DFT results

formula, symmetry, functional, self-trapped hole (STH) level above Ev [eV], STH binding energy [eV]
Na3GaSiO5, Pna21, DFT (r2SCAN), 2.23, 0.98